First-principles data

ScAlO3 perovskite by r2SCANh => magnetic moment 0.00 μB/atom
KLiFe2O4 [P6322] by r2SCAN => magnetic moment 0.00 μB/atom
CsCo2(PO4)2 [I222] by r2SCAN => magnetic moment 0.00 μB/atom
TmMn4Ge2 [Cmmm] by r2SCAN (remark: 4f moments left out) => magnetic moment 0.00 μB/atom
Sr2ScOsO6 [Cmc21] by r2SCAN => magnetic moment 0.00 μB/atom
reidite-type HfSiO4 by r2SCAN => magnetic moment 0.00 μB/atom
GdMgAu5 [I-4m2] by r2SCAN => magnetic moment 1.04 μB/atom
KAu4In4 [I4/m] by r2SCAN => magnetic moment 0.00 μB/atom
BaPt4Si [Cmcm] by r2SCAN => magnetic moment 0.00 μB/atom
U2CS [C2/m] by r2SCAN => magnetic moment 0.00 μB/atom
NaGdCl4 [P-1] by r2SCAN => magnetic moment 1.17 μB/atom
K2Zr(PO4)2 [P-3] by r2SCAN => magnetic moment 0.00 μB/atom
CsTl4Sr2I9 [Cm] by r2SCAN+rVV10 => magnetic moment 0.00 μB/atom
Ti5Mo5Ge2B4 [Cm] by r2SCAN => magnetic moment 0.00 μB/atom
Ag2MnGeS4 [I-4] by r2SCAN => magnetic moment 0.00 μB/atom
CdClF [P31m] by r2SCAN => magnetic moment 0.00 μB/atom